Calculated properties

O1 Pb4 S7 in R3 | OFR2 (remark: doubtful: it includes the strain energy of another functional's geometry) | excess enthalpy over a mechanical mixture of Pa-3 PbO2 and Pa-3 PbS2 98.50 meV/atom